zinc-blende CoN: theory against experiment

Lattice constant a: experiment: 4.297 Å (zincblende); 4.28 Å (zinc blende) | calculated: r2SCAN 4.22 Å; PBE 4.248 Å; PBEsol 4.198 Å